tetragonal SrCa3Cu2Sb2 (space group P-4m2); HSE06; mixing energy relative to Sr2CuSb and Ca2CuSb in the Fm-3m structure: 7.363 meV/atom